| formula | symmetry | case | method | remark | result |
|---|---|---|---|---|---|
| TaNbCo6 | P-6m2, no. 187 | uniaxial strain ε = -1.5% along [11-20] | DFT-PBEsol | - | electronic density of states near the Fermi level (within about 0.2 eV) 0.972 states/eV per atom |
| Ba2BiTaO6 | P4/mmm, no. 123 | using the Sr2BiTaO6 cell parameters | DFT (r2SCAN) | doubtful | electronic density of states near the Fermi level (within about 0.2 eV) 0.099 states/eV per atom |
| Au3Ge | Fm-3m | at 10 GPa | revTPSS | - | electronic density of states near the Fermi level (within about 0.2 eV) 0.171 states/eV per atom; mean Fermi velocity ⟨vF⟩ 12.31 10⁵ m/s |
| yuanjiangite (AuSn) | - | [0001]–[11-20] shear strain: +4.5% | DFT (r2SCAN) | - | electronic density of states near the Fermi level (within about 0.2 eV) 0.318 states/eV per atom; mean Fermi velocity ⟨vF⟩ 11.59 10⁵ m/s; total energy per atom referenced to zero strain 3.513 meV/atom; σ_shear 1.153 GPa |